Formula; Space group; System; Theory; Remark; Result
Ge2TeSe; P6_3mc; temperature: 600, bands: hse06, carriers: holes, doping: 19; perturbation theory (r2SCAN); -; ε∞ (AMSET input) 18.2
ScCoAl2; Fm-3m; -; r2SCAN meta-GGA; -; "density 4.45 g/cm3; E_coh 4.28 eV/atom; DOS at the Fermi level 0.353 per eV per atom"
CaAl2Te4; I-4; -; r2SCAN+rVV10; without LO-TO splitting; highest optical phonon frequency at Γ 341 cm^-1
NH3F; R-3m; -; HSE06 hybrid DFT; -; calculated band gap Eg 8.31 eV
CdAg3Mg2La3; Amm2; -; r2SCAN meta-GGA; -; calculated band gap Eg 0.00 eV
BeMgSi; P6_3/mmc; -; r2SCAN meta-GGA; -; ΔHf 0.01 eV/atom
In2ThO4; P4/mmm; -; r2SCAN meta-GGA; -; cell volume per atom 16.9 Å³ per atom
Sr2ScPd7P3; I-4m2; -; r2SCAN meta-GGA; -; cell volume per atom 17.9 Å³ per atom